Calculated properties

K2PbAs2O7 (R32) by r2SCAN shifted to the HSE06 gap => no(589 nm) 1.77, real part of the refractive index for E ∥ c at 589 nm 1.75
K2RaMnV2O8 (P-3m1) by r2SCAN+U => average volume per atom 15.2 Å³/atom
TlPdTe (C2/m) by r2SCAN+rVV10 => Te 5s-band center vs. EF (occupied states) -11.53 eV, electron occupation of the 5p subshell per tellurium atom 4.2, Te 5p-band center vs. EF (occupied states) -3.02 eV
strontium bismuth osmium oxide SrBiOsO6 (P-31c) by r2SCAN meta-GGA => ΔHf -1.64 eV per atom
sodium gold carbide NaAuC2 (P4/mmm) by r2SCAN shifted to the HSE06 gap => no(589 nm) 2.05, real part of the refractive index for E ∥ c at 589 nm 2.90
strontium lanthanum copper selenide SrLaCuSe3 (Cmcm) by r2SCAN+rVV10 => ratio of bulk to shear moduli (K/G) 3.54, speed of sound (longitudinal) 3.46 km s⁻¹, transverse acoustic velocity 1.57 km s⁻¹, mean sound speed 1.77 km s⁻¹, Debye temperature 177 K, amorphous limit of the lattice thermal conductivity 0.42 W/m-K
Ca-Ni-Rh-Sn compound Ca2NiRhSn2 (Pmc21) by r2SCAN meta-GGA => electron occupation of the 5p subshell per tin atom 3.3, Sn 5p-band center vs. EF (occupied states) -2.58 eV
Pt-Zn-Bi compound Pt5ZnBi (P4/mmm) by r2SCAN meta-GGA => electron occupation of the 6p subshell per bismuth atom 3.2, Bi 6p-band center vs. EF (occupied states) -4.01 eV
cesium copper sulfide CsCuS6 (P-1) by r2SCAN+rVV10 shifted to the HSE06 gap => static refractive index n(0) 2.34, electronic contribution to the dielectric constant 5.46, 589 nm refractive index 2.59, optical anisotropy Δn in the long-wavelength limit 0.441, Δn at 589 nm 0.627, threshold energy for direct absorption of 1 per micrometer 2.09 eV
ytterbium ruthenium phosphide YbRu2P2 (I4/mmm) by r2SCAN meta-GGA => elastic stiffness constant C11 320 GPa, elastic stiffness constant C12 123 GPa, elastic stiffness constant C13 71.0 GPa, elastic stiffness constant C33 188 GPa, elastic stiffness constant C44 87.4 GPa, elastic stiffness constant C66 153 GPa
lanthanum bismuth tin oxide La3BiSn4O14 (R-3m) by r2SCAN meta-GGA => electron occupation of the 2p subshell per oxygen atom 4.9, centroid of the occupied O 2p PDOS (E_VBM = 0) -1.78 eV
protactinium cobalt phosphide PaCoP (P-3m1) by r2SCAN meta-GGA => interband contribution to ε2 at 3 eV 14, interband contribution to ε2 at 5 eV 9.3
potassium europium chloride KEu2Cl6 (P-31m) by r2SCAN+rVV10 => DOS(EF) 1.04 per eV per atom
Dy3Pt2Ga9 (Immm) by r2SCAN meta-GGA => volume-normalised absorption cross-section of a small spherical particle in water over 400–700 nm 12 μm²/μm³, volume-normalised absorption cross-section of a small spherical particle in water over 700–1350 nm 4.3 μm²/μm³
cesium thallium copper chloride Cs2TlCu2Cl6 (C2/m) by r2SCAN+U+rVV10 => 6s-projected local density of states at the Fermi level per eV per thallium atom 0.87, 6p-projected local density of states at the Fermi level per eV per thallium atom 0.007, 3d-projected local density of states at the Fermi level per eV per copper atom 0.24, 3p-projected local density of states at the Fermi level per eV per chlorine atom 0.22
α-PdBi2 by r2SCAN meta-GGA => ΔHf -0.20 eV per atom